First-principles data

rev-vdW-DF2 gives decomposition of adsorbed SiHCH$_2$CHCH$_2$ to adsorbed CH$_2$CHCH$_2$ and adsorbed SiH on Co/Si-terminated CoSi$_2$(110) a d$_{TS}$(C-Si), breaking bond of 2.80 Å, a rigid-slab imaginary frequency at the first-order saddle point, given as a positive number of 161 cm-1, a net charge on the adsorbate at the saddle point (Bader partitioning) of -0.37 e and a zero-point energy contribution to the forward activation barrier of -0.05 eV.